Relaxed structures from a DFT study of interstitial H in amorphous In-W oxide (In:W = 14:1)

They can include metastable forms and reference structures, such as a clean host or a free molecule. Learned potentials proposed many of the starting structures, and made any amorphous part.

A periodic cell (HIn56O96W4, charge +1), relaxed in r2SCAN:
157
Lattice="12.7187 0 0 0 12.7187 0 0 0 12.7187" pbc="T T T"
In 10.663 5.153 0.045
In 5.138 1.389 0.102
In 12.443 11.601 0.088
O 9.413 11.944 0.159
In 12.158 7.995 0.26
In 7.552 6.899 0.475
O 6.441 12.245 0.566
O 5.709 7.862 0.703
In 9.452 9.762 0.702
In 2.334 6.859 0.78
In 3.284 11.012 0.918
In 7.684 3.466 1.013
In 4.557 4.594 1.017
O 3.44 0.571 1.1
O 9.78 1.864 1.078
O 0.057 3.274 1.087
O 3.015 8.861 1.062
O 11.882 0.443 1.318
In 1.845 2.141 1.31
O 10.463 8.063 1.39
O 6.466 5.262 1.477
O 5.664 2.726 1.632
W 9.888 0.189 1.808
O 0.496 6.657 1.789
O 2.916 3.75 1.965
O 10.611 11.031 2.036
O 10.559 5.041 2.113
O 7.789 10.158 2.061
O 5.121 10.426 2.228
O 3.743 6.227 2.281
W 6.538 11.552 2.264
O 8.185 0.114 2.404
In 4.48 8.254 2.39
O 8.041 7.365 2.505
In 12.524 4.544 2.836
O 2.557 11.363 2.843
O 5.59 0.186 3.12
O 7.95 3.161 3.06
O 1.492 1.397 3.202
In 10.045 6.918 3.158
In 3.389 0.44 3.423
In 6.743 5.888 3.468
O 10.358 0.448 3.616
In 6.035 2.42 3.669
O 0.116 9.092 3.716
In 11.168 10.287 3.88
In 12.388 1.079 3.992
O 11.562 3.028 4.011
In 3.321 4.395 3.966
In 0.907 7.197 3.972
O 5.771 7.786 3.988
In 7.631 8.986 4.02
O 3.936 2.319 4.223
In 9.593 3.716 4.17
O 1.379 5.11 4.189
O 2.776 8.499 4.175
O 11.663 6.211 4.307
O 9.797 8.756 4.306
In 1.625 10.389 4.336
O 7.266 11.214 4.25
O 8.612 5.637 4.44
O 5.554 4.484 4.498
O 12.612 11.747 4.526
In 8.857 12.592 5.063
O 6.094 1.439 5.508
O 3.78 12.406 5.499
O 8.987 2.007 5.58
In 4.23 8.134 5.604
O 10.187 11.067 5.645
O 3.626 5.873 5.754
In 5.841 11.86 5.841
O 7.927 8.134 6.012
O 5.516 9.811 5.986
O 12.379 1.217 6.199
O 10.149 4.374 6.239
O 0.724 7.066 6.246
In 4.053 1.706 6.338
O 2.701 3.358 6.413
In 11.69 5.795 6.416
In 8.541 6.055 6.517
O 1.365 10.7 6.456
In 9.78 9.13 6.622
In 5.271 4.958 6.727
In 12.043 11.75 6.736
O 7.621 12.552 6.702
In 10.687 2.383 6.782
In 1.914 5.306 6.813
In 7.326 2.301 6.955
O 5.369 7.259 7.132
O 7.283 4.566 7.193
O 10.213 7.083 7.249
In 1.187 2.215 7.251
O 0.158 4.114 7.261
In 1 8.794 7.402
O 3.136 8.964 7.439
In 3.138 11.334 7.435
In 6.64 8.934 7.53
O 11.684 9.666 7.462
O 5.289 2.874 7.633
O 10.321 0.27 7.71
O 2.562 0.733 7.834
O 5.106 11.837 7.963
O 8.383 10.09 8.052
In 8.453 12.277 8.525
O 2.229 6.336 8.618
O 7.687 7.059 8.603
In 3.976 7.423 8.714
O 10.573 2.812 8.801
O 7.697 1.647 8.929
O 12.059 5.959 8.915
O 12.637 11.855 8.908
O 5.291 5.572 8.979
O 0.416 1.971 9.219
In 12.232 3.926 9.481
In 10.256 6.742 9.518
O 0.757 8.868 9.534
In 11.244 0.731 9.567
O 3.382 3.359 9.588
O 2.811 11.298 9.636
In 5.501 2.448 9.686
O 8.92 5.179 9.726
W 6.981 5.716 9.654
O 6.092 9.323 9.678
In 11.673 10.017 9.672
In 1.54 0.245 9.845
O 10.073 8.7 9.858
In 5.138 11.514 10.025
O 10.08 11.444 10.082
In 8.941 3.068 10.19
O 6.919 3.897 10.171
In 0.852 6.735 10.19
In 8.216 9.592 10.16
O 7.384 11.662 10.314
O 3.655 8.056 10.616
O 1.156 4.646 10.697
O 5.014 0.778 10.771
O 9.752 1.306 11.006
In 2.317 9.626 10.962
H 10.027 11.582 11.043
O 6.633 6.629 11.132
W 2.748 3.762 11.182
O 11.04 3.67 11.334
O 12.508 0.455 11.353
O 11.436 6.615 11.525
In 5.385 8.681 11.626
In 8.001 0.306 11.761
O 1.995 2.254 11.826
O 4.402 10.553 11.807
O 1.247 7.834 11.935
O 4.482 3.312 11.956
O 8.094 8.836 12.117
O 11.518 9.903 12.089
O 7.208 2.119 12.179
O 3.126 5.36 12.194
O 1.626 11.065 12.321
In 11.591 2.042 12.537
O 8.609 5.082 12.676

A periodic cell (HIn56O96W4, charge +1), relaxed in HSE06:
157
Lattice="12.7187 0 0 0 12.7187 0 0 0 12.7187" pbc="T T T"
O 8.566 5.098 0.003
In 10.606 5.104 0.023
In 12.442 11.594 0.029
In 5.155 1.425 0.115
O 9.446 11.936 0.138
In 12.127 7.967 0.249
In 7.546 6.929 0.486
O 6.445 12.233 0.565
O 5.758 7.952 0.665
In 9.465 9.77 0.707
In 2.318 6.934 0.761
In 3.279 11.04 0.891
O 9.872 1.819 1.036
In 7.614 3.505 1.03
O 3.059 8.913 1.002
O 3.474 0.577 1.118
In 4.508 4.643 1.104
O 0.138 3.258 1.185
O 11.93 0.387 1.317
In 1.931 2.165 1.408
O 10.494 8.12 1.442
O 6.428 5.306 1.507
O 5.644 2.754 1.669
W 9.915 0.174 1.792
O 0.509 6.733 1.793
O 2.941 3.778 2.111
O 10.597 5.07 2.082
O 7.795 10.159 2.059
O 10.604 11.032 2.05
O 3.731 6.335 2.195
O 5.139 10.445 2.224
In 4.513 8.288 2.34
W 6.557 11.551 2.255
O 8.21 0.103 2.353
O 8.048 7.36 2.517
O 2.579 11.331 2.841
In 12.518 4.564 2.856
O 5.627 0.181 3.118
O 7.957 3.145 3.051
In 10.052 6.919 3.149
O 1.522 1.344 3.249
In 3.425 0.379 3.439
In 6.734 5.897 3.489
O 10.355 0.449 3.599
In 6.037 2.417 3.679
O 0.111 9.089 3.804
In 11.168 10.279 3.88
In 12.386 1.076 3.981
O 11.554 3.021 3.978
In 0.924 7.204 3.973
O 5.774 7.811 3.97
In 7.654 8.981 4.013
In 3.261 4.271 4.137
O 3.957 2.244 4.245
In 9.591 3.69 4.167
O 1.367 5.131 4.189
O 2.771 8.51 4.201
O 7.278 11.204 4.239
O 11.662 6.218 4.3
O 9.799 8.754 4.318
In 1.618 10.395 4.336
O 8.612 5.614 4.43
O 5.539 4.48 4.506
O 12.602 11.751 4.533
In 8.866 12.573 5.058
O 6.099 1.42 5.508
O 3.816 12.364 5.503
O 8.98 1.988 5.573
In 4.245 8.156 5.592
O 10.194 11.062 5.643
O 3.621 5.852 5.791
In 5.864 11.84 5.851
O 7.938 8.115 6.013
O 5.525 9.809 6.04
O 12.339 1.228 6.189
O 10.167 4.345 6.22
In 4.042 1.675 6.338
O 2.66 3.353 6.315
O 0.719 7.054 6.272
In 11.695 5.776 6.387
In 8.561 6.038 6.497
O 1.37 10.711 6.453
In 9.783 9.113 6.627
In 5.288 4.982 6.727
In 12.029 11.747 6.721
O 7.637 12.504 6.687
In 10.647 2.357 6.801
In 7.304 2.335 6.9
In 1.916 5.324 6.854
O 7.291 4.549 7.132
O 5.361 7.267 7.126
In 1.152 2.233 7.199
O 10.224 7.046 7.241
O 0.18 4.145 7.28
In 0.991 8.808 7.375
O 3.124 8.963 7.424
O 11.682 9.664 7.442
In 3.149 11.321 7.418
In 6.669 8.907 7.54
O 5.242 2.904 7.583
O 10.294 0.287 7.727
O 2.532 0.75 7.759
O 5.081 11.877 7.98
O 8.389 10.078 8.051
In 8.433 12.296 8.527
O 2.264 6.327 8.641
O 7.69 7.002 8.595
In 3.976 7.445 8.697
O 7.632 1.674 8.845
O 10.58 2.832 8.805
O 12.587 11.855 8.885
O 5.307 5.584 8.975
O 12.058 5.939 8.976
O 0.413 1.963 9.18
In 12.241 3.91 9.513
In 10.252 6.708 9.536
O 0.752 8.872 9.504
In 11.214 0.733 9.577
In 5.491 2.439 9.61
In 11.655 9.989 9.646
O 2.775 11.323 9.603
In 1.499 0.234 9.744
O 3.422 3.324 9.678
W 6.975 5.708 9.674
O 6.133 9.307 9.682
O 8.908 5.152 9.767
O 10.069 8.668 9.805
In 5.146 11.567 10.026
In 8.891 3.034 10.117
O 10.064 11.39 10.084
O 6.886 3.882 10.167
In 0.875 6.73 10.174
In 8.244 9.609 10.163
O 7.377 11.684 10.303
O 3.646 8.105 10.582
O 1.173 4.64 10.679
O 5.043 0.825 10.774
O 9.62 1.26 10.869
In 2.294 9.65 10.93
H 10.024 11.561 11.037
O 6.636 6.621 11.133
W 2.743 3.768 11.244
O 12.477 0.473 11.329
O 11.094 3.596 11.386
O 11.361 6.595 11.56
In 5.359 8.723 11.598
In 7.989 0.293 11.792
O 4.401 10.596 11.762
O 1.951 2.312 11.923
O 1.213 7.838 11.904
O 4.419 3.34 12.087
O 8.17 8.828 12.105
O 11.535 9.888 12.074
O 3.069 5.368 12.23
O 7.202 2.1 12.251
O 1.627 11.07 12.299
In 11.743 2.05 12.617

A periodic cell (HIn56O96W4, charge -1), relaxed in r2SCAN:
157
Lattice="12.7187 0 0 0 12.7187 0 0 0 12.7187" pbc="T T T"
In 5.132 1.157 0.054
In 12.369 11.667 0.077
In 12.154 8.022 0.316
O 9.281 11.959 0.315
In 7.478 7.109 0.467
In 2.384 6.844 0.738
In 9.427 9.814 0.684
O 6.382 12.093 0.705
In 7.689 3.139 0.939
In 4.702 4.545 0.902
O 5.687 8.041 0.892
O 0.121 3.228 1.005
In 3.238 10.958 1.004
O 3.43 0.485 1.109
O 9.696 1.824 1.182
In 1.889 2.079 1.181
O 6.693 5.177 1.218
O 2.963 8.842 1.209
O 11.79 0.472 1.345
O 10.418 8.106 1.389
O 5.7 2.59 1.517
O 3.054 3.636 1.8
O 0.537 6.662 1.786
W 9.845 0.16 1.902
O 10.558 5.181 1.874
O 10.604 11.018 2.088
O 3.796 6.154 2.193
O 7.795 10.111 2.178
W 6.507 11.47 2.377
O 8.021 7.317 2.51
In 4.419 8.203 2.545
O 5.08 10.369 2.46
O 8.173 0.055 2.672
In 12.486 4.578 2.674
O 2.514 11.338 2.917
O 1.488 1.369 3.09
O 7.879 3.124 3.054
In 10.047 6.89 3.137
O 5.57 0.165 3.209
In 6.825 5.728 3.339
In 3.358 0.412 3.489
O 10.391 0.433 3.689
In 5.959 2.357 3.653
O 11.525 3.034 3.815
In 3.339 4.356 3.817
O 0.098 9.036 3.797
In 12.409 1.08 3.929
In 11.145 10.247 3.917
In 0.931 7.137 3.973
O 5.443 4.415 4.066
O 1.414 5.053 4.053
O 5.773 7.626 4.068
In 7.566 8.873 4.102
In 9.55 3.588 4.168
O 3.857 2.275 4.3
O 11.688 6.155 4.263
O 2.8 8.417 4.263
O 9.764 8.69 4.344
O 8.703 5.557 4.359
In 1.615 10.33 4.397
O 7.214 11.094 4.403
O 12.601 11.723 4.544
In 8.789 12.538 5.034
O 3.758 12.344 5.538
O 6.033 1.45 5.573
O 8.979 1.944 5.577
In 4.261 7.987 5.711
O 10.13 11.019 5.651
O 3.745 5.787 5.853
In 5.804 11.758 5.919
O 12.469 1.278 6.116
O 7.902 7.929 6.086
O 5.538 9.666 6.052
O 10.22 4.29 6.211
O 0.774 7.024 6.261
In 11.739 5.752 6.402
In 4.101 1.668 6.484
In 8.602 5.859 6.489
O 1.319 10.66 6.493
O 2.833 3.377 6.589
In 9.774 9.035 6.603
O 7.197 4.386 6.661
In 12.05 11.738 6.726
In 10.707 2.288 6.754
O 7.604 12.588 6.762
In 7.325 2.21 7.008
In 2.024 5.336 6.96
In 5.232 4.853 7.08
O 10.213 7.012 7.208
In 1.228 2.237 7.253
O 0.261 4.168 7.273
O 5.313 7.17 7.385
In 0.956 8.757 7.479
O 3.104 8.982 7.492
O 11.651 9.657 7.474
In 3.065 11.333 7.475
O 10.436 0.274 7.606
In 6.655 8.796 7.598
O 2.573 0.733 7.849
O 5.384 2.782 7.933
O 5.042 11.822 7.939
O 8.372 9.989 7.997
In 8.616 12.104 8.443
O 2.236 6.474 8.718
O 10.718 2.756 8.762
O 12.04 5.986 8.913
In 3.976 7.616 8.903
O 12.695 11.89 8.939
O 7.859 1.718 9.025
O 5.714 5.434 9.127
O 7.733 7.351 9.118
O 0.485 2.011 9.22
O 8.927 5.163 9.232
O 3.241 3.701 9.43
In 12.323 3.96 9.478
In 10.214 6.787 9.543
In 11.283 0.694 9.594
O 0.665 8.924 9.595
O 5.89 9.35 9.674
In 11.561 10.151 9.709
O 2.781 11.324 9.68
O 10.065 8.758 9.912
In 1.623 0.365 9.951
In 5.904 2.432 10.024
In 5.104 11.502 10.008
O 10 11.643 10.016
In 9.145 3.178 10.106
W 7.17 5.847 10.101
In 8.131 9.502 10.133
O 7.319 11.605 10.183
In 0.761 6.779 10.275
O 7.24 4.001 10.645
O 4.842 0.751 10.699
O 1.144 4.697 10.819
O 3.57 8.127 10.8
In 2.21 9.696 10.998
O 9.921 1.461 11.121
W 2.811 3.815 11.097
O 11.036 3.824 11.254
O 6.195 6.737 11.343
O 12.567 0.546 11.407
In 8.313 0.161 11.463
O 11.528 6.707 11.491
O 2.143 2.196 11.65
O 8.663 6.247 11.638
O 4.608 3.31 11.735
In 5.327 8.788 11.766
O 4.346 10.635 11.89
O 7.107 1.732 12.04
O 1.24 7.895 12.003
O 11.455 9.944 12.145
O 3.238 5.369 12.155
O 7.891 9.093 12.155
O 1.559 11.061 12.428
In 10.348 5.341 12.55
In 11.486 2.138 12.556
H 8.949 3.927 12.696

A periodic cell (HIn56O96W4, charge -1), relaxed in HSE06:
157
Lattice="12.7187 0 0 0 12.7187 0 0 0 12.7187" pbc="T T T"
H 8.96 3.899 0.006
In 12.371 11.655 0.023
In 5.134 1.176 0.064
In 12.149 8.011 0.302
O 9.284 11.953 0.334
In 7.462 7.13 0.473
In 2.382 6.866 0.734
In 9.447 9.818 0.718
O 6.395 12.108 0.733
In 4.688 4.553 0.903
O 5.698 8.093 0.868
O 0.112 3.191 1.031
In 7.67 3.158 0.951
In 3.236 10.963 0.995
O 3.44 0.484 1.112
O 9.713 1.796 1.183
In 1.896 2.083 1.211
O 6.672 5.192 1.227
O 2.981 8.852 1.199
O 11.783 0.433 1.292
O 5.687 2.608 1.522
O 10.479 8.162 1.451
O 3.049 3.646 1.805
O 10.594 5.223 1.835
O 0.556 6.693 1.784
W 9.861 0.153 1.914
O 10.598 11.026 2.122
O 3.808 6.18 2.154
O 7.795 10.119 2.2
W 6.514 11.475 2.391
O 8.03 7.321 2.506
In 4.43 8.212 2.527
O 5.097 10.38 2.46
O 8.2 0.027 2.7
In 12.48 4.585 2.659
O 2.558 11.318 2.937
O 1.486 1.317 3.089
O 7.882 3.096 3.051
In 10.055 6.89 3.121
O 5.592 0.171 3.221
In 6.812 5.746 3.324
In 3.379 0.398 3.493
O 10.407 0.457 3.683
In 5.953 2.371 3.65
O 11.519 3.046 3.795
In 3.334 4.337 3.807
In 12.412 1.097 3.947
O 0.105 9.034 3.863
In 11.149 10.234 3.925
O 5.427 4.431 4.021
O 1.427 5.063 4.017
In 0.937 7.138 3.969
O 5.778 7.646 4.056
In 7.578 8.876 4.096
In 9.544 3.56 4.165
O 11.694 6.155 4.249
O 3.854 2.269 4.279
O 8.698 5.535 4.319
O 2.812 8.405 4.272
O 9.764 8.682 4.356
In 1.618 10.332 4.397
O 7.193 11.081 4.42
O 12.593 11.726 4.559
In 8.776 12.534 5.028
O 6.025 1.507 5.581
O 8.972 1.935 5.583
O 10.115 11.021 5.634
O 3.797 12.362 5.557
In 4.275 7.986 5.717
O 3.769 5.778 5.923
In 5.804 11.727 5.954
O 12.438 1.298 6.115
O 7.897 7.929 6.089
O 5.537 9.649 6.108
O 10.217 4.281 6.189
O 0.773 7.003 6.266
In 11.741 5.733 6.37
In 8.608 5.87 6.423
In 4.094 1.695 6.465
O 1.336 10.666 6.483
O 2.783 3.354 6.553
In 9.763 9.031 6.596
O 7.209 4.415 6.672
In 12.032 11.739 6.705
In 10.679 2.286 6.769
O 7.589 12.585 6.756
In 7.312 2.236 7.004
In 2.022 5.32 6.97
In 5.264 4.884 7.135
In 1.202 2.237 7.242
O 10.215 6.991 7.177
O 0.251 4.177 7.271
O 5.309 7.188 7.427
In 0.944 8.761 7.442
O 11.649 9.652 7.43
O 3.075 8.958 7.474
In 3.06 11.345 7.48
O 10.415 0.274 7.6
In 6.667 8.782 7.636
O 2.555 0.735 7.824
O 5.365 2.813 7.931
O 8.375 9.983 7.999
O 5.027 11.783 7.97
In 8.606 12.104 8.437
O 2.222 6.431 8.735
O 10.71 2.748 8.768
O 12.033 5.967 8.93
In 3.913 7.603 8.876
O 12.671 11.89 8.885
O 7.838 1.754 9
O 7.755 7.316 9.128
O 0.475 2.011 9.202
O 5.753 5.421 9.157
O 8.956 5.154 9.317
O 3.219 3.678 9.459
In 12.31 3.948 9.486
In 10.218 6.786 9.496
In 11.256 0.673 9.581
O 0.656 8.921 9.563
O 5.974 9.385 9.723
In 11.558 10.134 9.654
O 2.75 11.337 9.679
In 1.576 0.344 9.878
O 10.074 8.743 9.868
In 5.892 2.465 10.018
In 5.129 11.518 10.029
O 10.02 11.602 9.971
In 9.136 3.154 10.113
W 7.196 5.847 10.132
In 8.172 9.537 10.158
O 7.356 11.645 10.192
In 0.741 6.768 10.272
O 4.899 0.765 10.711
O 7.244 3.991 10.658
O 1.127 4.691 10.816
O 3.575 8.181 10.751
In 2.187 9.703 10.978
O 9.908 1.429 11.105
W 2.791 3.822 11.115
O 11.037 3.785 11.27
O 6.202 6.754 11.337
O 12.565 0.526 11.36
In 8.29 0.174 11.521
O 11.509 6.704 11.495
O 2.128 2.235 11.699
O 4.592 3.323 11.745
O 8.627 6.218 11.693
In 5.317 8.798 11.739
O 4.356 10.651 11.882
O 1.235 7.886 11.98
O 7.114 1.744 12.085
O 11.458 9.931 12.149
O 3.211 5.374 12.16
O 7.971 9.088 12.165
O 1.555 11.026 12.439
In 10.34 5.322 12.523
In 11.492 2.112 12.553

A periodic cell (In56O96W4), relaxed in r2SCAN:
156
Lattice="12.7187 0 0 0 12.7187 0 0 0 12.7187" pbc="T T T"
In 5.093 1.151 0.038
In 12.352 11.742 0.036
In 12.182 8.132 0.318
O 9.258 12.004 0.275
In 7.485 7.099 0.467
In 2.377 6.858 0.72
In 9.4 9.843 0.688
O 6.307 12.087 0.688
In 4.705 4.54 0.895
O 5.669 7.99 0.876
In 7.614 3.04 1.01
O 0.106 3.266 0.969
In 3.212 10.965 1.001
O 3.383 0.491 1.077
O 9.586 1.947 1.116
In 1.869 2.096 1.14
O 6.777 5.073 1.166
O 2.956 8.848 1.213
O 11.697 0.533 1.3
O 10.394 8.088 1.343
O 5.614 2.561 1.538
O 0.511 6.675 1.747
O 3.018 3.661 1.759
O 10.47 5.131 1.831
W 9.768 0.23 1.857
O 10.467 11.083 2.121
O 3.8 6.149 2.162
O 7.748 10.125 2.174
W 6.46 11.484 2.364
O 7.985 7.314 2.507
In 4.412 8.2 2.538
O 5.051 10.362 2.469
O 8.091 0.136 2.561
In 12.458 4.591 2.65
O 2.48 11.352 2.904
O 1.44 1.379 3.041
O 7.83 3.13 3.09
In 10.01 6.904 3.111
O 5.507 0.166 3.202
In 6.828 5.705 3.331
In 3.304 0.428 3.483
O 10.316 0.502 3.644
In 5.895 2.348 3.669
O 0.066 9.06 3.731
O 11.502 3.053 3.793
In 3.304 4.372 3.777
In 12.368 1.095 3.902
In 0.913 7.164 3.934
In 11.11 10.271 3.896
O 5.403 4.418 3.998
O 1.388 5.077 4.027
O 5.758 7.608 4.058
In 7.514 8.895 4.126
In 9.53 3.589 4.166
O 11.664 6.164 4.2
O 3.797 2.289 4.307
O 8.702 5.559 4.344
O 2.782 8.425 4.254
O 9.724 8.712 4.325
In 1.587 10.334 4.376
O 7.223 11.173 4.378
O 12.562 11.747 4.512
In 8.786 12.564 5.051
O 3.736 12.351 5.533
O 6.004 1.449 5.575
O 8.964 1.96 5.585
O 10.119 11.039 5.648
In 4.266 7.996 5.698
O 3.746 5.817 5.843
In 5.787 11.768 5.905
O 5.616 9.649 5.977
O 12.464 1.304 6.09
O 7.895 7.911 6.095
O 10.21 4.301 6.196
O 0.749 7.051 6.215
In 11.732 5.759 6.341
In 4.078 1.683 6.481
In 8.585 5.849 6.48
O 1.29 10.678 6.467
O 2.843 3.423 6.607
O 7.164 4.383 6.601
In 9.767 9.041 6.573
In 10.705 2.308 6.741
In 12.045 11.759 6.703
O 7.587 12.608 6.777
In 2.014 5.38 6.938
In 7.303 2.213 7.008
In 5.205 4.849 7.076
In 1.217 2.279 7.224
O 0.254 4.207 7.241
O 10.216 7.017 7.17
O 5.299 7.178 7.421
O 3.108 9.033 7.441
In 0.953 8.766 7.457
O 11.641 9.668 7.456
In 3.032 11.368 7.459
O 10.431 0.3 7.587
In 6.656 8.798 7.6
O 2.56 0.769 7.834
O 5.369 2.787 7.933
O 5.028 11.786 7.918
O 8.38 9.979 7.988
In 8.635 12.081 8.419
O 10.739 2.787 8.749
O 2.197 6.562 8.674
O 12.043 6.012 8.905
In 3.943 7.7 8.883
O 12.702 11.928 8.915
O 7.839 1.767 9.04
O 5.827 5.353 9.102
O 0.493 2.064 9.198
O 8.933 5.182 9.194
O 7.782 7.375 9.183
O 3.263 3.815 9.412
In 10.212 6.837 9.446
In 12.321 4.001 9.467
In 11.294 0.723 9.57
O 0.674 8.976 9.576
O 5.887 9.359 9.667
In 11.566 10.181 9.665
O 2.781 11.375 9.673
In 1.63 0.421 9.934
O 10.079 8.79 9.925
In 5.908 2.505 10.024
In 5.11 11.513 9.991
O 10.02 11.675 9.996
In 9.155 3.207 10.055
W 7.204 5.84 10.122
In 8.132 9.502 10.138
O 7.333 11.609 10.166
In 0.758 6.836 10.264
O 4.916 0.77 10.686
O 7.307 4.008 10.754
O 1.128 4.733 10.816
O 3.561 8.148 10.791
In 2.219 9.744 10.99
O 9.93 1.495 11.088
W 2.811 3.868 11.075
O 10.942 3.894 11.287
O 6.205 6.744 11.325
In 8.314 0.207 11.407
O 12.578 0.614 11.389
O 11.564 6.836 11.447
O 2.164 2.228 11.596
O 4.618 3.332 11.713
O 8.672 6.14 11.722
In 5.321 8.791 11.767
O 4.322 10.636 11.875
O 1.256 7.947 11.995
O 7.135 1.761 12.107
O 3.249 5.4 12.134
O 7.885 9.077 12.158
O 11.421 10.004 12.196
O 1.528 11.077 12.433
In 11.451 2.193 12.538
In 10.478 5.498 12.545

A periodic cell (HIn56O96W4, charge +1), relaxed in r2SCAN:
157
Lattice="12.7187 0 0 0 12.7187 0 0 0 12.7187" pbc="T T T"
In 10.631 5.052 0.049
In 5.169 1.4 0.144
In 12.384 11.572 0.085
O 9.363 12.005 0.185
In 12.094 7.948 0.27
In 7.557 6.941 0.494
In 9.486 9.807 0.631
O 6.449 12.212 0.57
O 5.736 7.935 0.709
In 2.298 6.924 0.788
O 9.908 1.865 0.91
In 3.26 11.046 0.879
In 7.633 3.488 1.011
O 3.014 8.92 1.019
O 3.483 0.577 1.142
In 4.531 4.667 1.097
O 11.99 0.471 1.341
O 0.248 3.341 1.307
O 10.418 8.088 1.411
In 2.033 2.189 1.508
O 6.458 5.303 1.505
W 9.939 0.243 1.745
O 5.648 2.769 1.667
O 0.479 6.689 1.831
O 10.697 11.079 1.957
O 10.563 5.039 2.123
O 7.852 10.18 2.054
O 2.987 3.835 2.162
O 3.728 6.343 2.219
O 5.151 10.444 2.261
W 6.582 11.541 2.277
In 4.474 8.313 2.375
O 8.254 0.128 2.463
O 8.021 7.362 2.539
O 2.565 11.33 2.824
In 12.516 4.609 2.941
O 7.976 3.117 3.034
O 5.654 0.209 3.108
In 10.031 6.914 3.162
O 1.582 1.365 3.331
In 3.463 0.343 3.473
In 6.712 5.904 3.507
O 10.402 0.512 3.561
In 6.059 2.411 3.686
O 0.089 9.096 3.724
In 11.147 10.306 3.835
In 12.415 1.098 3.975
In 0.911 7.223 4.011
O 5.742 7.809 4
In 7.631 8.971 4.011
O 11.571 3.052 4.07
In 9.591 3.703 4.172
In 3.285 4.278 4.188
O 2.757 8.515 4.194
O 3.979 2.239 4.263
O 1.375 5.145 4.3
O 11.642 6.225 4.338
O 9.795 8.759 4.305
In 1.596 10.397 4.327
O 7.244 11.161 4.26
O 8.598 5.603 4.446
O 12.598 11.752 4.502
O 5.565 4.466 4.555
In 8.849 12.626 4.961
O 6.108 1.391 5.517
O 3.818 12.325 5.493
O 8.988 2.022 5.557
In 4.211 8.124 5.616
O 10.154 11.091 5.584
O 3.62 5.871 5.794
In 5.888 11.822 5.886
O 7.9 8.077 5.988
O 5.456 9.803 6.094
O 12.424 1.236 6.167
O 10.144 4.364 6.286
O 0.687 7.088 6.292
In 4.062 1.637 6.359
O 2.722 3.374 6.366
O 1.349 10.711 6.445
In 11.672 5.796 6.456
In 8.533 6.015 6.524
In 9.761 9.118 6.571
In 12.022 11.771 6.692
O 7.685 12.537 6.671
In 10.71 2.366 6.776
In 5.27 4.952 6.767
In 1.887 5.335 6.837
In 7.329 2.268 6.935
In 1.201 2.225 7.237
O 7.281 4.529 7.237
O 5.33 7.231 7.157
O 0.164 4.104 7.292
O 10.179 7.079 7.269
In 0.938 8.837 7.424
O 11.635 9.691 7.427
In 3.162 11.274 7.391
In 6.642 8.857 7.55
O 3.087 8.953 7.455
O 10.384 0.334 7.625
O 5.265 2.859 7.622
O 2.566 0.722 7.782
O 8.359 10.017 8.005
O 5.077 11.948 7.956
In 8.548 12.186 8.46
O 7.646 7.003 8.617
O 2.199 6.331 8.656
In 3.937 7.437 8.741
O 10.561 2.754 8.847
O 7.69 1.605 8.892
O 11.999 5.909 8.934
O 12.637 11.837 8.873
O 5.237 5.562 9.015
O 0.433 1.945 9.215
In 12.223 3.877 9.508
In 10.208 6.725 9.531
O 0.658 8.883 9.548
In 11.193 0.628 9.591
In 5.42 2.403 9.648
O 2.805 11.262 9.596
O 3.343 3.271 9.7
W 6.923 5.699 9.691
O 6.073 9.295 9.672
In 11.539 10.08 9.655
In 1.524 0.194 9.758
O 8.872 5.153 9.774
O 10.034 8.671 9.893
O 9.976 11.509 9.932
In 8.812 3.062 10.012
In 5.093 11.515 9.996
O 6.821 3.861 10.194
In 0.782 6.742 10.186
In 8.231 9.661 10.161
O 7.286 11.642 10.23
O 3.619 8.076 10.643
O 1.135 4.655 10.704
O 5.012 0.776 10.805
O 9.564 1.357 11.013
In 2.247 9.621 10.957
O 6.594 6.611 11.166
O 12.454 0.431 11.334
W 2.68 3.756 11.275
O 11.19 3.536 11.436
O 11.385 6.55 11.546
In 5.367 8.718 11.627
In 7.866 0.174 11.724
O 4.391 10.592 11.798
H 9.79 1.664 11.919
O 1.185 7.831 11.938
O 1.811 2.322 12.002
O 4.349 3.286 12.107
O 8.08 8.869 12.11
O 11.466 9.872 12.096
O 7.197 2.046 12.241
O 3.063 5.359 12.238
O 1.588 11.101 12.284
In 12.124 2.104 12.623
O 8.581 5.087 12.689
